Simulation summary

Pb3SnSe3Te (Amm2, #38), Na-for-Pb substitution (NaPb) (next to 4 Se and 2 Te), site fraction 1/12 by DFT-r2SCAN => lattice constant a 4.383 Å, lattice constant b 12.46 Å, lattice constant c 8.737 Å, mean distance from the doped site to its 6 nearest neighbours 3.131 Å, change in volume per atom -1.336 %
Ga3Al2N2P3 (Cm, #8) by DFT-r2SCAN => lattice constant a 18.62 Å, lattice constant b 3.565 Å, lattice constant c 5.019 Å, density 3.972 g/cm³, mean distance to the nearest neighbour 2.076 Å, β of the conventional cell 105.5 °
UAu2Al2 (Cmme, #67), Lu-for-U substitution (LuU), site fraction 1/6 by DFT-PBEsol (remark: not the ground state) => lattice constant a 5.978 Å, lattice constant b 6.072 Å, lattice constant c 10.49 Å, mean distance from the doped site to its 16 nearest neighbours 3.314 Å, change in volume per atom -0.224 %
HfTiGe2O8 (Imm2) by DFT-HSE06 => lattice constant a 6.386 Å, lattice constant b 6.496 Å, lattice constant c 6.009 Å
InAl5As3Sb3 (P3m1), Si substituting for Sb (site 3 of 3), 1 in 9 by DFT-r2SCAN => lattice constant a 4.193 Å, lattice constant c 20.90 Å, mean distance from the doped site to its 4 nearest neighbours 2.428 Å, change in volume per atom -1.638 %
Rb3PtH5 (P4/mbm, #127), Au-for-Pt substitution (AuPt), site fraction 1/4 by DFT-HSE06 => lattice constant a 7.965 Å, lattice constant c 5.937 Å, mean distance from the doped site to its 4 nearest neighbours 1.625 Å, change in volume per atom 3.277 %
Ag2Ga2Se3Po (C2, #5) by DFT-r2SCAN => lattice constant a 12.79 Å, lattice constant b 6.053 Å, lattice constant c 6.273 Å
TiPdGe (P31m, #157), Ta-for-Ti substitution (TaTi), site fraction 1/9 by DFT-r2SCAN => lattice constant a 6.583 Å, lattice constant c 3.734 Å, mean distance from the doped site to its 11 nearest neighbours 2.865 Å, change in volume per atom 0.106 %
InGa2P2As (Pmm2, #25), S-for-As substitution (SAs) (next to 4 Ga), site fraction 1/4 by DFT-r2SCAN => lattice constant a 4.027 Å, lattice constant b 4.035 Å, lattice constant c 16.87 Å, mean distance from the doped site to its 4 nearest neighbours 2.456 Å, change in volume per atom 0.198 %
SrO2 (strontium dioxide) (Cmcm, #63), Lu-for-Sr substitution (LuSr), site fraction 1/12 by DFT-r2SCAN (remark: doubtful) => lattice constant a 5.203 Å, lattice constant b 8.108 Å
SnSi4C (P3m1, #156) by DFT-r2SCAN => lattice constant a 3.749 Å, lattice constant c 9.241 Å
La2NiTiO6 (P21/c, #14) by DFT-HSE06 => lattice constant a 5.527 Å, lattice constant b 5.585 Å, lattice constant c 9.582 Å, density 6.601 g/cm³, mean distance to the nearest neighbour 2.051 Å, β of the conventional cell 125.2 °
IrPd2Zn5 (I4/mmm) by DFT-r2SCAN => lattice constant a 3.903 Å, lattice constant c 14.51 Å
Ti4AlN3 (P63/mmc, #194), Ga-for-Al substitution (GaAl), 16.7% Ga doping by DFT-r2SCAN => lattice constant a 2.986 Å, lattice constant c 23.37 Å, mean distance from the doped site to its 12 nearest neighbours 2.895 Å, change in volume per atom -0.166 %
Ta6NbMo (Cmmm, #65) by DFT-r2SCAN => lattice constant a 6.608 Å, lattice constant b 9.292 Å, lattice constant c 4.615 Å
ordered Zr0.75Hf0.25O2 (Pmm2, #25) by DFT-r2SCAN => lattice constant a 3.593 Å, lattice constant b 7.184 Å, lattice constant c 5.213 Å